Computed values

cubic CoPtAs in F-43m, cubic, in the CoNiAs lattice; PBEsol+DMFT; largest local d moment surviving at long times in the paramagnet: 0.207 Bohr magnetons; max. d-shell μ_inst: 1.351 Bohr magnetons; mass enhancement factor: 1.352
LaCuO3 in R-3c, +0.5% biaxial strain in the (0001) plane; PBEsol+DMFT; largest local d moment surviving at long times in the paramagnet: 0.108 Bohr magnetons; max. d-shell μ_inst: 0.940 Bohr magnetons; mass enhancement factor: 1.317
tetragonal Al4Co5 in I4/mmm, tetragonal; PBEsol+DMFT; largest local d moment surviving at long times in the paramagnet: 0.638 Bohr magnetons; max. d-shell μ_inst: 1.514 Bohr magnetons; mass enhancement factor: 2.221
monoclinic Mn3Pt5 in P2/m, monoclinic, (001) plane strained biaxially by +1%, remaining dimensions unchanged; PBEsol+DMFT; largest local d moment surviving at long times in the paramagnet: 3.886 Bohr magnetons; max. d-shell μ_inst: 3.999 Bohr magnetons